Compound, Case, Theory, Remark, Zn 2p core-level shift (CLS) from the mean Zn binding energy in the pristine film [eV]
reduced-density amorphous InGaZnO4 (ρ = 5.53 g cm⁻³), "Zn atom (neighbours O at 1.92, 1.96, 1.96 and 2.03 Å; nearest metal In at 2.91 Å), pristine, quenched model 2", HSE06 ΔSCF on r2SCAN geometries, not checked against measurements; a learned potential made the glass, -0.01